First-principles data

[r2SCAN molecular dynamics] hydroxylated monoclinic HfO₂(1̄11) with 2.3 terminal OH and 2.3 bridging OH per nm², recoil ejection of Hf from the surface, kick along the outward normal to the Hf atom, which has 6 Hf-O bonds to the surface and lies 2.28 Å below the highest atom, 1.31 nm² cell at 0 K, one trajectory after a recoil of 22.24 eV, the departing fragment being the kicked atoms with any ligands that hung on them, less any that have broken away (remark: may be off, as the trajectory didn't conserve energy well): highest inward force on the departing fragment = 8.00 eV/Å, rise of the departing fragment at the maximum attractive force = 1.16 Å